Calculated properties

compound; space group; case; theory; remark; energy of substitution [eV]
tetragonal Ca₈Bi₅S; #82; Pb incorporated on the Bi sublattice (site 1 of 2), 1-in-10 replacement; vdW-DF3-opt2; doubtful: it includes the strain energy of another functional's geometry; 1.2